Computed values

With r2SCAN on HSE06 geometries, we obtain for substitutional vanadium on the silicon site complexed with substitutional beryllium on the silicon site in 4H-SiC [P6_3mc, #186] (4H polytype, charge 0, spin 1/2, on the hexagonal site of Si and the quasi-cubic site of Si, about C1 symmetry, nucleus: V with 4 C at 1.85 to 1.97 Å, part of the defect, 4.45 Å from the atom with the most spin) (remark: not checked against measurements) a quadrupole coupling constant e²qQ/h for ⁵¹V of -3.72 MHz.